Calculations on Cu3Sn in Pmmn (D0a structure, axes b < c < a, in shear on (010) along [001], other stresses relaxed) with RPBE yield a true shear stress (at 1.4% shear strain) of 0.62 GPa, a true shear stress (at 3.5% shear strain) of 1.50 GPa, a true shear stress (at 7% shear strain) of 2.76 GPa, a true shear stress (at 8.8% shear strain) of 3.27 GPa, a true shear stress (at 10.5% shear strain) of 3.64 GPa and a true shear stress (at 12.1% shear strain) of 3.76 GPa.

With ωB97M-V//ωB97X-D3(BJ), we obtain for the product complex of the gas-phase abstraction RhH(PF3)4 + CH3 → Rh(PF3)4 + CH4 (doublet) (remark: not checked against measurements) an enthalpy at 298 K relative to the separated reactants of -123.0 kJ/mol.

With r2SCAN meta-GGA, we obtain for an Al vacancy near the pseudomorphic Al$_{0.25}$Ga$_{0.75}$N/GaN(0001) interface (1.6 Å into the Al0.25Ga0.75N from interface 1, the Ga face, (0001), of GaN against Al0.25Ga0.75N, at a site bonded to 4 N, Fermi level at the VBM of GaN, against fcc Al) (remark: one site in one model; the defect moves or rebonds away from this site; not checked against measurements) a formation energy (charge +4) of 9.22 eV, a formation energy (charge +3) of 8.92 eV and a formation energy (charge +2) of 9.31 eV.

With harmonic transition-state theory on r²SCAN+rVV10//rev-vdW-DF2, we obtain for the reaction Al(N(CH3)2)(CH3O)* → Al(N(CH3)2)* + CH3O* on Al-terminated D023-ZrAl3(110) (remark: the same calculation in rev-vdW-DF2 missed its lab check on barriers) a log10 of the forward rate constant in s⁻¹ (200 °C) of 4.6, a log10 of the forward rate constant in s⁻¹ (300 °C) of 6.1, a log10 of the forward rate constant in s⁻¹ (400 °C) of 7.2 and a log10 of the backward rate constant in s⁻¹ (300 °C, per site at unit coverages) of 7.1.

Calculations on a Zn atom (bonded to 4 O at 1.90 to 2.06 Å) (the 3rd highest in coupling of 3 such) in amorphous In-Zn oxide (In:Zn = 1:1) (defect-free, quenched sample 6) with r²SCAN with semicore states (remark: such values missed their lab check; a learned potential made the glass) yield a quadrupole coupling C_Q of ⁶⁷Zn of 24.2 MHz.

With r2SCAN meta-GGA, we obtain for Fe-substituted AlN in the rocksalt structure (Fe cation-site fraction 8.33%) (relaxed lattice parameters and positions (zero stress), one Al$_{44}$Fe$_4$N$_{48}$ SQS, no configurational averaging) (remark: not checked against measurements; an electronic state is unsure) a lattice constant a of 4.061 Å.

With r²SCAN with HSE06 band edges, we obtain for a Ni interstitial defect in bixbyite scandium oxide (Δμ$_i$ = 0 for all elements, relative to the elemental phases) (remark: a lower state may be missing; not checked against measurements) a formation energy with Fermi level in mid gap of 2.59 eV and a most stable charge with Fermi level in mid gap of 2 e.

Calculations on 0.781 at.% Mn-substituted Si (Fd-3m, impurity density 3.9×10²⁰ cm⁻³) (neutral dopants in a periodic supercell, undoped r2SCAN lattice parameters, without SOC) with LAK on r²SCAN geometries (remark: not checked against measurements) yield a magnetic moment per dopant of 3 μB, a magnetic moment on Mn of 3.57 μB and a magnetic moment on Mn's neighbors of -0.35 μB.